Computed values

formula; symmetry; theory; result
SrIrP; P2_13; DFT (r2SCAN); "mean phonon frequency ⟨ω⟩ for Sr atoms 117 1/cm; mean phonon frequency ⟨ω⟩ for Ir atoms 118 1/cm; mean phonon frequency ⟨ω⟩ for P atoms 324 1/cm"
SrLaMgTaO6; Pc; DFT (r2SCAN); "mean phonon frequency ⟨ω⟩ for Sr atoms 139 1/cm; mean phonon frequency ⟨ω⟩ for La atoms 124 1/cm; mean phonon frequency ⟨ω⟩ for Mg atoms 336 1/cm; mean phonon frequency ⟨ω⟩ for Ta atoms 183 1/cm; mean phonon frequency ⟨ω⟩ for O atoms 412 1/cm"
Ag2PdF5; C2/c; DFT (r2SCAN); "mean phonon frequency ⟨ω⟩ for Ag atoms 83 1/cm; mean phonon frequency ⟨ω⟩ for Pd atoms 226 1/cm; mean phonon frequency ⟨ω⟩ for F atoms 260 1/cm"
MgGaAlTe2Se2; P1; r²SCAN+rVV10; "mean phonon frequency ⟨ω⟩ for Mg atoms 234 1/cm; mean phonon frequency ⟨ω⟩ for Ga atoms 169 1/cm; mean phonon frequency ⟨ω⟩ for Al atoms 296 1/cm; mean phonon frequency ⟨ω⟩ for Te atoms 105 1/cm; mean phonon frequency ⟨ω⟩ for Se atoms 141 1/cm"
ZnNbO3F; C2/m; DFT (r2SCAN); "mean phonon frequency ⟨ω⟩ for Zn atoms 183 1/cm; mean phonon frequency ⟨ω⟩ for Nb atoms 272 1/cm; mean phonon frequency ⟨ω⟩ for O atoms 439 1/cm; mean phonon frequency ⟨ω⟩ for F atoms 290 1/cm"
alpha-Sr2VO4; I4/mmm; r²SCAN+U; "mean phonon frequency ⟨ω⟩ for Sr atoms 142 1/cm; mean phonon frequency ⟨ω⟩ for V atoms 317 1/cm; mean phonon frequency ⟨ω⟩ for O atoms 379 1/cm"
KNb(PO4)2; C2/c; DFT (r2SCAN); "mean phonon frequency ⟨ω⟩ for K atoms 128 1/cm; mean phonon frequency ⟨ω⟩ for Nb atoms 268 1/cm; mean phonon frequency ⟨ω⟩ for P atoms 626 1/cm; mean phonon frequency ⟨ω⟩ for O atoms 501 1/cm"
Cu2ZnGeTe4; I-4; r²SCAN+rVV10; "average phonon frequency 132 1/cm; Debye temp. (from avg. phonon frequency) 253 K; width of the largest phonon bandgap 15 1/cm; zero-point energy 24.5 meV atom⁻¹; specific heat at constant volume at 298 K 0.247 J/g·K"
AgGaGeSe4; I-4; r²SCAN+rVV10; "mean phonon frequency ⟨ω⟩ for Ag atoms 79 1/cm; mean phonon frequency ⟨ω⟩ for Ga atoms 177 1/cm; mean phonon frequency ⟨ω⟩ for Ge atoms 198 1/cm; mean phonon frequency ⟨ω⟩ for Se atoms 150 1/cm"
FeV(PO4)2F2; P-1; r²SCAN+U; "mean phonon frequency ⟨ω⟩ for Fe atoms 243 1/cm; mean phonon frequency ⟨ω⟩ for V atoms 360 1/cm; mean phonon frequency ⟨ω⟩ for P atoms 616 1/cm; mean phonon frequency ⟨ω⟩ for O atoms 511 1/cm; mean phonon frequency ⟨ω⟩ for F atoms 316 1/cm"
BaVO3Cl; Pnma; DFT (r2SCAN); "mean phonon frequency ⟨ω⟩ for Ba atoms 89 1/cm; mean phonon frequency ⟨ω⟩ for V atoms 372 1/cm; mean phonon frequency ⟨ω⟩ for O atoms 437 1/cm; mean phonon frequency ⟨ω⟩ for Cl atoms 159 1/cm"
CaCu5-type SrPt5; -; DFT (r2SCAN); "mean phonon frequency ⟨ω⟩ for Sr atoms 116 1/cm; mean phonon frequency ⟨ω⟩ for Pt atoms 116 1/cm"
RbK(BH4)2; R-3m; DFT (r2SCAN); "mean phonon frequency ⟨ω⟩ for Rb atoms 70 1/cm; mean phonon frequency ⟨ω⟩ for K atoms 107 1/cm; mean phonon frequency ⟨ω⟩ for B atoms 540 1/cm; mean phonon frequency ⟨ω⟩ for H atoms 1280 1/cm"
Rb2AgVS4; Fddd; r²SCAN+rVV10; "mean phonon frequency ⟨ω⟩ for Rb atoms 71 1/cm; mean phonon frequency ⟨ω⟩ for Ag atoms 86 1/cm; mean phonon frequency ⟨ω⟩ for V atoms 311 1/cm; mean phonon frequency ⟨ω⟩ for S atoms 229 1/cm"
Ca5MgS6; C2/m; DFT (r2SCAN); "mean phonon frequency ⟨ω⟩ for Ca atoms 191 1/cm; mean phonon frequency ⟨ω⟩ for Mg atoms 174 1/cm; mean phonon frequency ⟨ω⟩ for S atoms 217 1/cm"
post-perovskite calcium iridate; -; DFT (r2SCAN); "mean phonon frequency ⟨ω⟩ for Ca atoms 217 1/cm; mean phonon frequency ⟨ω⟩ for Ir atoms 191 1/cm; mean phonon frequency ⟨ω⟩ for O atoms 452 1/cm"
AlAsO4 (aluminum arsenate); Cmmm; DFT (r2SCAN); "mean phonon frequency ⟨ω⟩ for Al atoms 425 1/cm; mean phonon frequency ⟨ω⟩ for As atoms 324 1/cm; mean phonon frequency ⟨ω⟩ for O atoms 547 1/cm"
V2O5 (vanadium pentoxide); Cc; DFT (r2SCAN); "mean phonon frequency ⟨ω⟩ for V atoms 373 1/cm; mean phonon frequency ⟨ω⟩ for O atoms 429 1/cm"
Na3B20; Cmmm; DFT (r2SCAN); "mean phonon frequency ⟨ω⟩ for Na atoms 161 1/cm; mean phonon frequency ⟨ω⟩ for B atoms 677 1/cm"
La3MgBi5; P6_3/mcm; r²SCAN+rVV10; "mean phonon frequency ⟨ω⟩ for La atoms 91 1/cm; mean phonon frequency ⟨ω⟩ for Mg atoms 173 1/cm; mean phonon frequency ⟨ω⟩ for Bi atoms 69 1/cm"
Ag2In2GeS6; Cc; DFT (r2SCAN); "mean phonon frequency ⟨ω⟩ for Ag atoms 61 1/cm; mean phonon frequency ⟨ω⟩ for In atoms 119 1/cm; mean phonon frequency ⟨ω⟩ for Ge atoms 217 1/cm; mean phonon frequency ⟨ω⟩ for S atoms 244 1/cm"
monazite-type lead selenate; -; DFT (r2SCAN); "mean phonon frequency ⟨ω⟩ for Pb atoms 66 1/cm; mean phonon frequency ⟨ω⟩ for Se atoms 328 1/cm; mean phonon frequency ⟨ω⟩ for O atoms 417 1/cm"
Sr2PtSnO6; P21/c; DFT (r2SCAN); "mean phonon frequency ⟨ω⟩ for Sr atoms 142 1/cm; mean phonon frequency ⟨ω⟩ for Pt atoms 194 1/cm; mean phonon frequency ⟨ω⟩ for Sn atoms 215 1/cm; mean phonon frequency ⟨ω⟩ for O atoms 405 1/cm"
Heusler Ru2HfSn; Fm-3m; DFT (r2SCAN); "average phonon frequency 168 1/cm; Debye temp. (from avg. phonon frequency) 322 K; width of the largest phonon bandgap 0 1/cm; zero-point energy 31.2 meV atom⁻¹; specific heat at constant volume at 298 K 0.189 J/g·K"
Ba2Cu2O5; Pna21; DFT (r2SCAN); "mean phonon frequency ⟨ω⟩ for Ba atoms 98 1/cm; mean phonon frequency ⟨ω⟩ for Cu atoms 277 1/cm; mean phonon frequency ⟨ω⟩ for O atoms 399 1/cm"
ordered Cd0.5Zn0.5Se; P3m1; r²SCAN+rVV10; "mean phonon frequency ⟨ω⟩ for Cd atoms 105 1/cm; mean phonon frequency ⟨ω⟩ for Zn atoms 136 1/cm; mean phonon frequency ⟨ω⟩ for Se atoms 154 1/cm"
La3VO6; Cmc21; r²SCAN+U; "mean phonon frequency ⟨ω⟩ for La atoms 136 1/cm; mean phonon frequency ⟨ω⟩ for V atoms 284 1/cm; mean phonon frequency ⟨ω⟩ for O atoms 350 1/cm"
Ti5Sn3; P6_3/mcm; DFT (r2SCAN); "mean phonon frequency ⟨ω⟩ for Ti atoms 205 1/cm; mean phonon frequency ⟨ω⟩ for Sn atoms 146 1/cm"
In2Se2S; C2/m; r²SCAN+rVV10; "mean phonon frequency ⟨ω⟩ for In atoms 118 1/cm; mean phonon frequency ⟨ω⟩ for Se atoms 145 1/cm; mean phonon frequency ⟨ω⟩ for S atoms 208 1/cm"
ordered YAgSe1.5S0.5; Cm; DFT (r2SCAN); "mean phonon frequency ⟨ω⟩ for Ag atoms 72 1/cm; mean phonon frequency ⟨ω⟩ for Y atoms 132 1/cm; mean phonon frequency ⟨ω⟩ for Se atoms 139 1/cm; mean phonon frequency ⟨ω⟩ for S atoms 218 1/cm"
CdZn2S3; Cc; DFT (r2SCAN); "mean phonon frequency ⟨ω⟩ for Cd atoms 102 1/cm; mean phonon frequency ⟨ω⟩ for Zn atoms 147 1/cm; mean phonon frequency ⟨ω⟩ for S atoms 267 1/cm"
ScWO4; Cmmm; r²SCAN+U; "mean phonon frequency ⟨ω⟩ for Sc atoms 272 1/cm; mean phonon frequency ⟨ω⟩ for W atoms 178 1/cm; mean phonon frequency ⟨ω⟩ for O atoms 451 1/cm"